First-principles data

Compound  Symmetry  System  Method  Result
Co4Al5Si  #12  (0 1 0) facet, t_film = 5.9 Å  r2SCAN meta-GGA  mean NN distance 2.340 Å; film thickness measured between the outermost atomic centers 4.029 Å; shortest interatomic contact 2.246 Å
Hf2FeCu  #225  neutral Hf-on-Fe antisite, 32-site supercell  r2SCAN meta-GGA  mean radial displacement of the defect's first coordination shell (positive outward) 0.118 Å; largest host-atom relaxation distance 0.118 Å
LaAu  #62  -  SCAN  computed bandgap 0.00 eV
SrZrPt2  #123  (1 1 0) facet, t_film = 9.6 Å  HSE06 hybrid DFT  electronic density of states near the Fermi level (within about 0.2 eV) 0.487 states/eV per atom